Simulation summary

Within r2SCAN on HSE06 geometries, Cr on C's site in C (Fd-3m) (charge 0, spin 1, about Td symmetry, nucleus: Cr with 12 C at 1.78 to 2.57 Å, part of the defect and with the most spin) (remark: transition-metal guests' couplings missed their lab check; the orbital term is left out, and may be large; in a test radical the isotropic part was over 25% off the all-electron value) is found to have an isotropic ⁵³Cr hyperfine coupling a of -1.53 MHz and an axial ⁵³Cr hyperfine coupling b (A∥ = a + 2b) of 0.00 MHz.